Compound; Space group; System; Functional; Result
orthorhombic chromium ferrite; Imma; -; MACE-MPA-0 (machine-learned potential); min. optical phonon freq. at Γ (imag. as negative) 136.9 cm-1
VReS4; P-6m2; at 2 GPa; DFT (PBEsol); computed Eg 0.00 eV